bare tungsten(110) versus amorphous SiO2, OH coverage 4.1 nm⁻², initial uptake of HfCl4 after the inhibitor 1,2,4-triazole (100 Pa; a layer with a one-molecule gap in each cell wherever it stays), precursor partial pressure 10 Pa by transition-state theory on optB88-vdW//r2SCAN+rVV10 (no better than guessing on published processes) (remark: r2SCAN+rVV10 missed its lab check on sticking probabilities; first steps on ideal surfaces, not a film's selectivity; one patch of a glass that a learned potential made; the slab has a lower form; this approach missed its lab check on selectivity; uptake on W(110) may be too high) → log10 of the uptake selectivity for W(110) over SiO2 (ratio of rates) at 150 °C 0.0, log10 of the uptake selectivity for W(110) over SiO2 (ratio of rates) at 250 °C 0.0